Formula & Space group & Case & Functional & Remark & Result \\
\hline
BaHOCl & P6$_3$mc, no. 186 & - & DFT (PBEsol) & - & minimum optical phonon frequency ω$_{min}$ at the Γ point (imaginary modes negative) 25.58 cm⁻¹; average electronic part of the relative permittivity 2.880; direction-averaged n(0) 1.697; signed birefringence (n$_ε$ − n$_ω$) -0.025 \\
ordered FrMnBr$_{0.5}$Cl$_{2.5}$ & Amm2, no. 38 & +0.8% uniaxial strain parallel to [100] & hybrid DFT (HSE06) & not the ground state & longest Br bond length in the first coordination shell 2.723 Å \\
SiSbSe$_3$ & R$\bar{3}$, no. 148 & - & optPBE-vdW & - & electron effective mass m* 0.15 m_e \\
In$_3$Al$_2$N$_4$As & R3m, no. 160 & -2% isotropic strain within the (10$\bar{1}$0) plane & PET-OMat-S (machine-learned potential) & without LO-TO splitting & highest-frequency Γ mode without LO–TO splitting 744 cm⁻¹ \\